Calculated properties

We ran r2SCAN on an O atom (bonded to 1 Ga and 3 Zn; 3.19 Å from the defect) at an O vacancy holding one H (charge -1; as H on metal; the missing O was bonded to 3 In and 1 Zn; nearest metals Zn at 1.6 Å, In at 1.9 Å, In at 2.4 Å, In at 2.4 Å and Ga at 3.5 Å) in amorphous-phase InGaZnO₄ (remark: not checked against measurements; a learned potential made the glass; metals trap two of the electrons, and in HSE06 such forms are almost never as stable as charge +1; without the cell's charged background, about 0.2 eV higher per unit of positive charge; with the core hole its sign may differ) and found that its initial-state ΔBE(O 1s) vs. the O mean in the defect-free film is 0.63 eV and its initial-state contribution to the O 1s binding energy shift, referenced to the same atom with no defect present is -0.37 eV.